First-principles data

With HSE06 + spin-orbit coupling, we obtain for AlZr3C2 MAX phase (space group P6_3/mmc, hexagonal) an a-axis Seebeck coefficient αa (undoped, T = 300 K) of 5 uV/K, an a-axis Seebeck coefficient αa (undoped, T = 600 K) of 11 uV/K, an a-axis Seebeck coefficient αa (undoped, T = 900 K) of 15 uV/K, a thermoelectric power of the undoped crystal parallel to the c axis at 300 K of -8 uV/K, a thermoelectric power of the undoped crystal parallel to the c axis at 600 K of -5 uV/K and a thermoelectric power of the undoped crystal parallel to the c axis at 900 K of -2 uV/K. With r2SCAN + spin-orbit coupling, we obtain for orthorhombic Rh8Sr3B6 (space group Fmmm, orthorhombic) (remark: The undoped crystal's own electrons and holes change the coefficient by 10 μV/K or more up to 10²¹ per cm³ at 300 K, up to 10²¹ at 600 K and up to 10²¹ at 900 K, and the second set's often at heavier doping and lower temperature too. Those values, of which some even have their sign reversed, hang on the overlap, and on giving electrons and holes the same relaxation time. r2SCAN can close a real gap) an a-axis Seebeck coefficient αa (undoped, T = 300 K) of 0 uV/K and a Seebeck tensor component Sbb at 300 K without doping of 4 uV/K. With r2SCAN + spin-orbit coupling, we obtain for rhombohedral Sb2Te3 (space group R-3m) (remark: The undoped crystal's own electrons and holes change the coefficient by 10 μV/K or more up to 10¹⁸ per cm³ at 300 K, up to 10¹⁹ at 600 K and up to 10²⁰ at 900 K, and the second set's often at heavier doping and lower temperature too. Those values hang on the gap, and on giving electrons and holes the same relaxation time. r2SCAN usually makes a gap too narrow. HSE06 gives these bands a gap of 0.04 eV) an intrinsic thermopower at 300 K of 27 uV/K. Calculations on trigonal Sr2BaTe3 (space group P-3m1, trigonal) with r2SCAN + spin-orbit coupling yield a thermoelectric power of the undoped crystal parallel to the c axis at 900 K of -297 uV/K. Calculations on monoclinic La3Si3Cl2 (space group C2/m, monoclinic) with r2SCAN + spin-orbit coupling (remark: The undoped crystal's own electrons and holes change the coefficient by 10 μV/K or more up to 10²¹ per cm³ at 300 K, up to 10²¹ at 600 K and up to 10²¹ at 900 K, and the second set's often at heavier doping and lower temperature too. Those values, of which some even have their sign reversed, hang on the overlap, and on giving electrons and holes the same relaxation time. r2SCAN can close a real gap. HSE06 gives these bands no gap) yield an undoped Seebeck coefficient along the second-best conducting direction at 600 K of 19 uV/K and an undoped Seebeck coefficient along the second-best conducting direction at 900 K of -8 uV/K. Calculations on LaAgTiO4 (space group P4/nmm) with r2SCAN + spin-orbit coupling yield an intrinsic thermopower at 900 K of -512 uV/K. Calculations on CaCuScTe3 (space group P21/m) with HSE06 + spin-orbit coupling yield an intrinsic thermopower at 300 K of -12 uV/K. With HSE06 + spin-orbit coupling, we obtain for Sr3Te2S (space group P-3m1) an intrinsic thermopower at 900 K of -471 uV/K. With HSE06 + spin-orbit coupling, we obtain for tetragonal GaHg2CuTe4 (space group I-42m, tetragonal) an intrinsic thermopower at 300 K of -456 uV/K, an intrinsic thermopower at 600 K of -250 uV/K and an intrinsic thermopower at 900 K of -168 uV/K. Calculations on orthorhombic WYC2 (space group Pnma, orthorhombic) with r2SCAN + spin-orbit coupling (remark: The undoped crystal's own electrons and holes change the coefficient by 10 μV/K or more up to 10²¹ per cm³ at 300 K, up to 10²¹ at 600 K and up to 10²¹ at 900 K, and the second set's often at heavier doping and lower temperature too. Those values, of which some even have their sign reversed, hang on the overlap, and on giving electrons and holes the same relaxation time. r2SCAN can close a real gap. HSE06 gives these bands no gap) yield an a-axis Seebeck coefficient αa (undoped, T = 300 K) of 3 uV/K, an a-axis Seebeck coefficient αa (undoped, T = 600 K) of 9 uV/K, an a-axis Seebeck coefficient αa (undoped, T = 900 K) of 14 uV/K and a Seebeck tensor component Sbb at 600 K without doping of 9 uV/K. With HSE06 + spin-orbit coupling, we obtain for Bi4GeSe7 (space group P-3m1) an intrinsic thermopower at 600 K of -78 uV/K and an intrinsic thermopower at 900 K of -64 uV/K. Calculations on trigonal SnAs4Se7 (space group P-3m1, trigonal) with r2SCAN + spin-orbit coupling (remark: The undoped crystal's own electrons and holes change the coefficient by 10 μV/K or more up to 10¹⁸ per cm³ at 300 K, up to 10¹⁹ at 600 K and up to 10²⁰ at 900 K, and the second set's often at heavier doping and lower temperature too. Those values, of which some even have their sign reversed, hang on the gap, and on giving electrons and holes the same relaxation time. r2SCAN usually makes a gap too narrow. HSE06 gives these bands a gap of 0.42 eV) yield a thermoelectric power of the undoped crystal parallel to the c axis at 300 K of 250 uV/K, a thermoelectric power of the undoped crystal parallel to the c axis at 600 K of 425 uV/K and a thermoelectric power of the undoped crystal parallel to the c axis at 900 K of 261 uV/K. With r2SCAN + spin-orbit coupling, we obtain for tetragonal RuNiZr2Sb2 (space group I-42d, tetragonal) (remark: The undoped crystal's own electrons and holes change the coefficient by 10 μV/K or more up to 10¹⁸ per cm³ at 600 K and up to 10¹⁹ at 900 K, and the second set's often at heavier doping and lower temperature too. Those values, of which some even have their sign reversed, hang on the gap, and on giving electrons and holes the same relaxation time. HSE06 gives these bands a gap of 0.83 eV) an a-axis Seebeck coefficient αa (undoped, T = 300 K) of -122 uV/K. With r2SCAN + spin-orbit coupling, we obtain for Al2GeTe (space group I-42d) a thermoelectric power of the undoped crystal parallel to the c axis at 600 K of -36 uV/K. Calculations on K2Au2SnS4 (space group P-1) with r2SCAN + spin-orbit coupling yield a Seebeck coefficient along the most conductive principal axis at 900 K without doping of -659 uV/K, an undoped Seebeck coefficient along the second-best conducting direction at 900 K of -798 uV/K and an undoped Seebeck coefficient along the third-best conducting direction at 900 K of -688 uV/K. Calculations on orthorhombic In4IrCa (space group Pmma, orthorhombic) with r2SCAN + spin-orbit coupling (remark: The undoped crystal's own electrons and holes change the coefficient by 10 μV/K or more up to 10²¹ per cm³ at 300 K, up to 10²¹ at 600 K and up to 10²¹ at 900 K, and the second set's often at heavier doping and lower temperature too. Those values hang on the overlap, and on giving electrons and holes the same relaxation time. HSE06 gives these bands no gap) yield a thermoelectric power of the undoped crystal parallel to the c axis at 300 K of 1 uV/K, a thermoelectric power of the undoped crystal parallel to the c axis at 600 K of 0 uV/K and a thermoelectric power of the undoped crystal parallel to the c axis at 900 K of 0 uV/K. Calculations on vacancy-ordered double perovskite cesium hexaiodoplatinate(IV) with HSE06 + spin-orbit coupling yield an intrinsic thermopower at 600 K of -527 uV/K and an intrinsic thermopower at 900 K of -368 uV/K. Calculations on monoclinic GaInTe3 (space group Cc, monoclinic) with HSE06 + spin-orbit coupling yield a Seebeck coefficient along the most conductive principal axis at 600 K without doping of -83 uV/K and an undoped Seebeck coefficient along the third-best conducting direction at 600 K of 3 uV/K. With r2SCAN + spin-orbit coupling, we obtain for orthorhombic SrBaGe (space group Pnma, orthorhombic) (remark: The undoped crystal's own electrons and holes change the coefficient by 10 μV/K or more up to 10¹⁸ per cm³ at 300 K, up to 10¹⁹ at 600 K and up to 10²⁰ at 900 K, and the second set's often at heavier doping and lower temperature too. Those values, of which some even have their sign reversed, hang on the gap, and on giving electrons and holes the same relaxation time. r2SCAN usually makes a gap too narrow. HSE06 gives these bands a gap of 0.36 eV) an a-axis Seebeck coefficient αa (undoped, T = 900 K) of -49 uV/K and a Seebeck tensor component Sbb at 600 K without doping of -6 uV/K. With r2SCAN + spin-orbit coupling, we obtain for alpha-stannous selenide (space group Pnma, orthorhombic) (remark: The undoped crystal's own electrons and holes change the coefficient by 10 μV/K or more up to 10¹⁸ per cm³ at 900 K, and the second set's often at heavier doping and lower temperature too. Those values hang on the gap, and on giving electrons and holes the same relaxation time. r2SCAN usually makes a gap too narrow. HSE06 gives these bands a gap of 1.01 eV) a Seebeck tensor component Sbb at 900 K without doping of -4 uV/K. Calculations on paraelectric antimony sulphoiodide with HSE06 + spin-orbit coupling yield an intrinsic thermopower at 900 K of -543 uV/K. Calculations on orthorhombic ScCuSrSe2S (space group Cmcm, orthorhombic) with HSE06 + spin-orbit coupling yield a thermoelectric power of the undoped crystal parallel to the c axis at 900 K of 27 uV/K. Calculations on cubic TiFe2Si (space group Fm-3m, cubic) with HSE06 + spin-orbit coupling yield an intrinsic thermopower at 900 K of 590 uV/K. With HSE06 + spin-orbit coupling, we obtain for orthorhombic RhScSi2 (space group Pnma, orthorhombic) an a-axis Seebeck coefficient αa (undoped, T = 300 K) of -7 uV/K, an a-axis Seebeck coefficient αa (undoped, T = 900 K) of -7 uV/K and a Seebeck tensor component Sbb at 300 K without doping of 5 uV/K.